Task: estimate the DFT-PBE result for Ta3S4 [C2/m, #12] (uniaxially strained by +1% along [100]).
Answer: distance from Ta to its farthest first-shell neighbor 2.838 angstrom and average Poisson strain -0.288 %